Simulation summary

Within r2SCAN meta-GGA, La2Y3Ru2 [#12] is found to have a volume of 28.1 Å³ per atom.
Cu3TaSe2S2 [#35] was studied in the study of doping limits (r²SCAN, against HSE06's band edges), where its n-type doping limit below the conduction-band bottom equals 0.80 eV, its p-type doping limit above the valence-band top equals -0.34 eV and its higher doping limit equals 0.80 eV.
The (110) surface of HgBeTe2 [I-42d] was studied in r²SCAN+rVV10, where its surface energy equals 0.39 J/m².
Within r²SCAN+U, PrFeGe2O7 [#14] is found to have a free energy of adsorbed OH of 0.87 eV, an overpotential of oxygen evolution of 1.15 V, a free energy of the step from OH to O of 2.38 eV and a distance from 1.6 eV of the free energy of the step from OH to O of 0.78 eV.
TbFe2Al(10-11) [#164] was studied in r2SCAN meta-GGA, where its surface energy equals 1.59 J/m².
A neutral vacant O site in ZnRuO4 [#13] was studied in r²SCAN+U, where its change of the net moment by a vacancy equals 0.00 μB.
Within r²SCAN+rVV10, Hg2SiS4(001) [#121] is found to have a surface energy of 0.30 J/m².
The (110) surface of zinc-blende CdTe [F-43m] was studied in the study of adsorption in HSE06+D4 (starting from r²SCAN+rVV10's structures), where its adsorption energy of CO by HSE06+D4 equals -0.28 eV.
Sr2Sc2O5 [#64] was studied in HSE06 hybrid DFT, where its net moment equals 0.00 μB per atom.
Within r²SCAN+rVV10, CsLaZnTe3 [#63] is found to have a bulk modulus of 20 GPa.
Within r2SCAN meta-GGA, Ag3PdF6 [P21/c] is found to have an energy of formation of -1.32 eV per atom.
Within HSE06, as a correction to r²SCAN+rVV10, Ho4O4S3(100) [#38] (against: Si) (remark: a learned potential puts a cut that couldn't be used 0.09 J/m² lower; 4f levels left out) is found to have an ionisation energy by HSE06 of 5.65 eV and an electron affinity by HSE06 of 2.63 eV.